Computed values

rev-vdW-DF2 gives ordered BiSb3Se0.5S5.5 in Pm an energy relative to the composition-weighted average of BiSb3Se6 and BiSb3S6 in their Cm forms of -2.100 meV atom⁻¹.